Calculated properties

## InAgMg₂Se₄ in Cm, no. 8
PET-MAD-S 1.6 (machine-learned potential) results
formation energy per atom: -1.0 eV/atom

## ZnSr₄S₅ in I4/mmm, no. 139
HSE06 hybrid DFT results
lowest zone-centre optic mode frequency (negative when imaginary): -171.7 cm^-1

## Ag2NiCu in P4/mmm
HSE06 hybrid DFT results
remark: doubtful: it includes the strain energy of another functional's geometry
formation energy per atom: 0.2 eV/atom

## Pt8AgAu in P2/m
PBEsol+SOC results
average DOS within approximately ±0.2 eV of the Fermi level: 1.248 states/eV per atom

## GaIn₃YN₅ in R3m, no. 160, on the lattice of ScIn3GaN5
HSE06 hybrid DFT results
calculated E_g: 1.4 eV

## Nb₃Si₂ in P4/mbm, no. 127
HSE06 hybrid DFT results
formation energy per atom: -0.8 eV/atom

## fluorite-type NiSi₂, +1% biaxial strain in the (001) plane
HSE06 hybrid DFT results
calculated E_g: 0.0 eV

## HgCs₂SiSe₄ in I-42m, no. 121
BLYP results
remark: without LO-TO splitting
highest optical phonon frequency at Γ: 367 cm^-1